First-principles data

otherwise uncovered (110) surface of AlAs, reaction C2H5* → H* + C2H4(g) (β-hydride elimination; the group's β H atom goes to a surface As atom that is bonded to its site) at two bonded surface atoms (Al-C2H5 and bare As), surface cell area 1.36 nm² by r²SCAN+rVV10 -> length of the newly formed H-As bond in the product 1.51 Å
otherwise uncovered (110) surface of GaAs, reaction C2H5* → H* + C2H4(g) (β-hydride elimination; the group's β H atom goes to a surface As atom that is bonded to its site) at two bonded surface atoms (Ga-C2H5 and bare As), surface cell area 1.35 nm² by r²SCAN+rVV10 -> length of the newly formed H-As bond in the product 1.51 Å